Simulation summary

Formula & Symmetry & Theory & Calculated band gap [eV] \\
\hline
MnNiP & Pnma & r2SCAN & 0.00 \\
Ga2SeS2 & Imm2 & r2SCAN+rVV10 & 1.12 \\